With r2SCAN+rVV10, we obtain for wz-AlN:B (16.7 at.% of cations) with B in unbroken [0001] columns (relaxed lattice, Al₄₀B₈N₄₈ simulation cell, single ferroelectric domain) (remark: not checked against measurements) a piezoelectric constant e33 of 1.42 C/m², a piezoelectric constant e31 of -0.53 C/m², a piezoelectric constant e15 of -0.19 C/m² and an e31,f piezoelectric coefficient of a substrate-clamped film of -0.98 C/m². With HSE06, we obtain for O-site S in monoclinic zirconia (P2₁/c) (3-fold Zr-coordinated O site, mean distance 2.09 Å, total magnetic moment 0 μB for q = +6 and 1 μB for q = +5, metastable configuration for q = +6) (remark: it has rearranged away from the named sites; one charge is never the lowest (negative U); an unsure charge correction; other motions may carry the capture; the carrier moves to other atoms on the way, and a lower barrier may exist; one vibration describes it poorly; such barriers missed their lab check, and real ones can be far lower) an Eb (Marcus), electron capture, q = +6 of 0.02 eV.